Computed values

Hf3 S5 Se5 Ti2 (space group Cm), atomically thin sheet, 1 ML / rVV10 / heat of formation -1.3 eV/atom